Simulation summary

Ti2VCN2 [P-3m1], substitutional Bi impurity at the vanadium site, 1 in 4; DFT (PBE) (remark: doubtful); change in volume per atom 8.024 %
ordered Ge0.25Si0.75O2 [C2], substitutional B impurity at the Si site (site 2 of 2), 1 in 6; DFT (PBEsol) (remark: doubtful); change in volume per atom -5.420 %